formula & symmetry & case & functional & remark & result \\
\hline
Fe2Ni12AlGa & I4/mmm, #139 & - & MACE-MPA-0 (machine-learned potential) & - & shear modulus (Hill average) 90.76 GPa; Young's modulus (Hill average) 235.1 GPa; highest zone-centre vibration of the computed cell 308.7 cm⁻¹; energy of mixing from FeNi6Ga and FeNi6Al in the P4/mmm structure -0.077 meV/atom; Poisson's ratio (Hill average) 0.295; longitudinal speed of sound in a polycrystal 6.096 km/s \\
Cu2O3 & Fdd2 & (010) surface, 14.9 Å film & PBEsol & - & work function 6.70 eV \\
Co2AsTe2 & P63/mmc & - & r²SCAN+rVV10 & - & volume 19.0 Å³ per atom \\
NbVMo8Si6 & C2, #5 & - & TM & - & density of states within about 0.4 eV of the Fermi level 0.633 states/eV per atom \\
Ba2CuZn7 & P-4m2, #115 & - & PBEsol & doubtful: it relaxed to a cell whose proportions differ from the given one's by over 8% & formation energy -0.13 eV per atom \\
TaCrAlC & - & (10-10)-cut slab, film thickness ~8 Å, plane indexed on the ordered lattice & r²SCAN & doubtful & work function 4.29 eV \\
TaAsO5(100) surface & P4/n, #85 & 6.6 Å slab & HSE06 & - & mean distance to the nearest neighbour 1.726 Å; distance between the film's outermost nuclei 6.682 Å; shortest distance between two atoms 1.596 Å \\
Ti3TaNb & - & (110)-cut slab, slab thickness of about 10 Å, indexed in the ordered cell, Nb atoms nearest the surface replaced with Hf & r²SCAN & - & calculated band gap 0.00 eV \\
MgPb2S3(010) surface & Immm, #71 & 11.5 Å slab & r²SCAN & - & electron affinity 3.07 eV \\
LaPtBN(100) surface & P4/nmm, #129 & 9.5 Å slab & rMS-RPBEl & - & work function 2.86 eV \\
Nb5Ge(010) surface & Cmmm, #65 & 13.5 Å slab & vdW-DF & - & work function 4.21 eV \\
Hf5TiN5 & C2/m, #12 & neutral V(N) (site 3 of 3), simulation box of 33 atoms & r²SCAN & - & density of states within about 0.4 eV of the Fermi level 0.409 states/eV per atom \\
ScTi5N6 & C2/m, #12 & S(N) (site 2 of 2), on 1 of 24 sublattice sites & LDA & - & density of states within about 0.4 eV of the Fermi level 0.391 states/eV per atom \\
LaPtGe2 & P21/m, #11 & Al(Ge) (3-fold site), on 1 of 16 sublattice sites & r²SCAN & - & density of states within about 0.4 eV of the Fermi level 0.380 states/eV per atom \\
Ba5Ga2Al3Sn & P-6m2, #187 & - & r²SCAN & doubtful & density of states within about 0.4 eV of the Fermi level 0.348 states/eV per atom \\
Cs2In2As2S & - & (110) film, about 12 Å thick (on the ordered crystal's own axes) & LDA & - & electron affinity 2.31 eV \\
B13C2 & R-3m & O substituting for B (next to 5 B and 1 C), 1 in 52 & PBEsol & - & density of states within about 0.4 eV of the Fermi level 0.135 states/eV per atom \\
FeC6N6H8O2 & C2/m, #12 & S(N) (next to 2 C), on 1 of 12 sublattice sites & HSE06 & - & calculated gap between filled and empty levels 1.588 eV; net spin moment of the cell 9 μB; largest spin moment on one atom 3.694 μB \\
ScPbIO6 & P312, #149 & - & PBEsol & - & elastic Debye temperature 339.9 K \\
Ba2CdAsP & Ima2, #46 & - & PBEsol & doubtful & hole mass (harmonic mean over directions) 0.456 m_e \\
Zr8C5N3 & R-3m, #166 & S(C) (site 2 of 3), on 1 of 10 sublattice sites & r²SCAN & - & substitution energy -0.04 eV \\
CuNiIrS4 & Imma, #74 & - & PBEsol+DMFT & - & largest lasting moment of a d shell in the paramagnet 0.129 μB; largest instantaneous moment of a d shell 1.123 μB \\
BaBi2O6 & P-31m & (11-20) surface, 8.4 Å film & HSE06 & - & electron affinity 5.40 eV \\
D03 Fe3Si & - & Ti(Si), on 1 of 8 sublattice sites & r²SCAN+rVV10 & doubtful & density of states within about 0.4 eV of the Fermi level 0.741 states/eV per atom; spin polarisation near the Fermi level -40.32 %; net spin moment of the cell 51.86 μB; largest spin moment on one atom 2.719 μB \\